First-principles data

| Compound | Case | Method | Remark | Result |
|---|---|---|---|---|
| reaction Ni(dmap)2* → Ni(CH3N(CH2)CH2CH(CH3)O)(dmap)* + H* on Ni(111) | dmap: 1-dimethylamino-2-propoxide | harmonic transition-state theory on optB88-vdW//rev-vdW-DF2 | the same calculation in rev-vdW-DF2 missed its lab check on barriers | lg(k_fwd/s⁻¹) at 200 °C 4.5; lg(k_fwd/s⁻¹) at 300 °C 5.9; lg(k_fwd/s⁻¹) at 400 °C 6.9; log10 of the backward rate constant in site⁻¹ s⁻¹ at 300 °C and unit coverages 3.2; log10 of the reaction probability per incident gas molecule at 300 °C 0.0 |
| surface reaction CH2NC(CH3)NC* + O* ⟶ CHNC(CH3)NC* + OH* on the Ru(10-15) slab | - | harmonic transition-state theory on RPBE//rev-vdW-DF2 | - | log10 of the forward rate constant in s⁻¹ at 200 °C, per site at unit coverages -4.6; log10 of the forward rate constant in s⁻¹ at 300 °C, per site at unit coverages -1.5; log10 of the forward rate constant in s⁻¹ at 400 °C, per site at unit coverages 0.7; log10 of the backward rate constant in site⁻¹ s⁻¹ at 300 °C and unit coverages 1.5 |
| the reaction CH2CH* → CH2C* + H* on Si/Ti-terminated C54-TiSi2(131) (axes a < b < c) | - | harmonic transition-state theory on RPBE//rev-vdW-DF2 | - | lg(k_fwd/s⁻¹) at 200 °C 6.0; lg(k_fwd/s⁻¹) at 300 °C 7.3; lg(k_fwd/s⁻¹) at 400 °C 8.2; log10 of the backward rate constant in site⁻¹ s⁻¹ at 300 °C and unit coverages 8.9 |
| SiH4(a) + I(a) → SiH3(a) + HI(a) on NbSi2(10-12) (Si-terminated) | - | harmonic transition-state theory on r2SCAN+rVV10//rev-vdW-DF2 | the same calculation in rev-vdW-DF2 missed its lab check on barriers; a lower path, on which other bonds change too, may exist | log10 of the forward rate constant in s⁻¹ at 200 °C, per site at unit coverages -4.7; log10 of the forward rate constant in s⁻¹ at 300 °C, per site at unit coverages -1.5; log10 of the forward rate constant in s⁻¹ at 400 °C, per site at unit coverages 0.8; log10 of the backward rate constant in site⁻¹ s⁻¹ at 300 °C and unit coverages 9.3 |
| surface reaction Ti(NH)Br4_ads → Ti(NH)Br3_ads + Br_ads on TiN(100), N/Ti termination | - | harmonic transition-state theory on rev-vdW-DF2 | this method missed its lab check on barriers | lg(k_fwd/s⁻¹) at 200 °C 8.6; lg(k_fwd/s⁻¹) at 300 °C 9.3; lg(k_fwd/s⁻¹) at 400 °C 9.8; log10 of the backward rate constant in site⁻¹ s⁻¹ at 300 °C and unit coverages 1.4 |
| the reaction SiH2N(CH3)2* → N(CH3)2* + SiH2* on Si-terminated CoSi2(111) | - | harmonic transition-state theory on rev-vdW-DF2 | this method missed its lab check on barriers | lg(k_fwd/s⁻¹) at 200 °C 5.8; lg(k_fwd/s⁻¹) at 300 °C 7.1; lg(k_fwd/s⁻¹) at 400 °C 8.1; log10 of the backward rate constant in site⁻¹ s⁻¹ at 300 °C and unit coverages 9.4 |
| MoO2(acac)* → MoO2* + acac* on Mo(110) | acac: acetylacetonate | harmonic transition-state theory on rev-vdW-DF2 | this method missed its lab check on barriers; the barrier may be too low, as DFT didn't follow the whole path; an earlier saddle may be higher | lg(k_fwd/s⁻¹) at 200 °C 5.1; lg(k_fwd/s⁻¹) at 300 °C 6.7; lg(k_fwd/s⁻¹) at 400 °C 7.8; log10 of the backward rate constant in site⁻¹ s⁻¹ at 300 °C and unit coverages 3.0 |
| reaction ZrCl* → Zr* + Cl* on Si-terminated ZrSi2(021) (axes c < a < b) | - | harmonic transition-state theory on r2SCAN+rVV10//rev-vdW-DF2 | the same calculation in rev-vdW-DF2 missed its lab check on barriers | lg(k_fwd/s⁻¹) at 200 °C -3.7; lg(k_fwd/s⁻¹) at 300 °C -1.0; lg(k_fwd/s⁻¹) at 400 °C 1.0; log10 of the backward rate constant in site⁻¹ s⁻¹ at 300 °C and unit coverages 5.5 |
| C2H6* → 2 CH3* on Rh(111) | - | harmonic transition-state theory on RPBE//rev-vdW-DF2 | the reactant is unbound in this method, so this means little | lg(k_fwd/s⁻¹) at 200 °C -12.0; lg(k_fwd/s⁻¹) at 300 °C -8.0; lg(k_fwd/s⁻¹) at 400 °C -5.1 |
| SiFCH3(ads) → SiCH3(ads) + F(ads) on Si-terminated RhSi(011) (MnP type, axes b < a < c) | - | harmonic transition-state theory on r2SCAN+rVV10//rev-vdW-DF2 | the same calculation in rev-vdW-DF2 missed its lab check on barriers | lg(k_fwd/s⁻¹) at 200 °C 8.2; lg(k_fwd/s⁻¹) at 300 °C 8.9; lg(k_fwd/s⁻¹) at 400 °C 9.5; log10 of the backward rate constant in site⁻¹ s⁻¹ at 300 °C and unit coverages 8.6 |
| the reaction Al(C2H5)3Cl* → Al(C2H5)3* + Cl* on Al-terminated Al3Ti(110) | - | harmonic transition-state theory on RPBE//rev-vdW-DF2 | only an estimate, as no saddle converged; a reactant or product has no intact minimum; further bonds break past the saddle | lg(k_fwd/s⁻¹) at 200 °C 8.7; lg(k_fwd/s⁻¹) at 300 °C 9.5; lg(k_fwd/s⁻¹) at 400 °C 10.1 |
| elementary step AlHCl2* + * → AlHCl* + Cl* on Ir(111) | - | harmonic transition-state theory on rev-vdW-DF2 | this method missed its lab check on barriers; a bond is so stretched that an adsorbate may be little more than its pieces | lg(k_fwd/s⁻¹) at 200 °C 9.2; lg(k_fwd/s⁻¹) at 300 °C 9.8; lg(k_fwd/s⁻¹) at 400 °C 10.3; log10 of the backward rate constant in site⁻¹ s⁻¹ at 300 °C and unit coverages 10.2 |
| the reaction NH3* → NH2* + H* on Si-terminated PtSi(011) (axes b < a < c) | - | harmonic transition-state theory on RPBE//rev-vdW-DF2 | - | lg(k_fwd/s⁻¹) at 200 °C 4.9; lg(k_fwd/s⁻¹) at 300 °C 6.2; lg(k_fwd/s⁻¹) at 400 °C 7.1; log10 of the backward rate constant in site⁻¹ s⁻¹ at 300 °C and unit coverages -1.0; log10 of the reaction probability per incident gas molecule at 300 °C -3.5 |
| NH3(ads) → NH2(ads) + H(ads) on hexagonal MoSi2(10-11) (Si termination) | - | harmonic transition-state theory on RPBE//rev-vdW-DF2 | - | lg(k_fwd/s⁻¹) at 200 °C 4.5; lg(k_fwd/s⁻¹) at 300 °C 5.9; lg(k_fwd/s⁻¹) at 400 °C 6.9; log10 of the backward rate constant in site⁻¹ s⁻¹ at 300 °C and unit coverages 0.8; log10 of the reaction probability per incident gas molecule at 300 °C -6.6 |
| the reaction CH2OH* → HCHO* + H* on Al-terminated RuAl(100) | - | harmonic transition-state theory on optB88-vdW//rev-vdW-DF2 | the same calculation in rev-vdW-DF2 missed its lab check on barriers | lg(k_fwd/s⁻¹) at 200 °C 8.0; lg(k_fwd/s⁻¹) at 300 °C 8.8; lg(k_fwd/s⁻¹) at 400 °C 9.3; log10 of the backward rate constant in site⁻¹ s⁻¹ at 300 °C and unit coverages 3.8 |
| the reaction Rh(PF3)2* + AlH3Cl* → RhH(PF3)2* + AlH2Cl* on Al/Rh-terminated RhAl(110) | - | harmonic transition-state theory on RPBE//rev-vdW-DF2 | only an estimate, as no saddle converged | log10 of the forward rate constant in s⁻¹ at 200 °C, per site at unit coverages -8.9; log10 of the forward rate constant in s⁻¹ at 300 °C, per site at unit coverages -5.1; log10 of the forward rate constant in s⁻¹ at 400 °C, per site at unit coverages -2.4; log10 of the backward rate constant in site⁻¹ s⁻¹ at 300 °C and unit coverages -9.1 |